Calculated properties

| compound | system | method | remark | E_c − ε(0/2−) [eV] |
|---|---|---|---|---|
| amorphous gallium zinc oxide (Ga:Zn = 1:1 in atomic ratio) with interstitial oxygen | at a site where it rests at charge 0 as a peroxide ion, with O bonded to Zn at 1.96 Å, Zn at 2.07 Å, and O bonded to Zn at 2.03 Å, Zn at 2.16 Å, Zn at 2.19 Å, Zn at 2.42 Å | DFT (r2SCAN) | a learned potential made the glass; not checked against measurements, and a related check on crystals missed; the RPA puts such levels lower in energy; one site in one model; may include the glass's own relaxation | 1.38 |